Computed values

With PBEsol, we obtain for LiHg2BSe4 in I-4 an elastic stiffness coefficient c$_{33}$ of 64.61 GPa, an elastic stiffness coefficient c$_{44}$ of 22.25 GPa, a Poisson's ratio ν$_H$ in the Hill approximation of 0.328, a longitudinal sound velocity v$_l$ (polycrystalline) of 3.359 km s⁻¹, a shear sound speed (polycrystalline) of 1.699 km s⁻¹ and a Debye characteristic temperature from elastic data of 200.8 K.
With PBEsol, we obtain for MgHg3O4 in I4/mmm an elastic stiffness coefficient c$_{33}$ of 118.4 GPa, an elastic stiffness coefficient c$_{44}$ of 28.36 GPa, a Poisson's ratio ν$_H$ in the Hill approximation of 0.394, a longitudinal sound velocity v$_l$ (polycrystalline) of 3.897 km s⁻¹, a shear sound speed (polycrystalline) of 1.633 km s⁻¹ and a Debye characteristic temperature from elastic data of 231.3 K.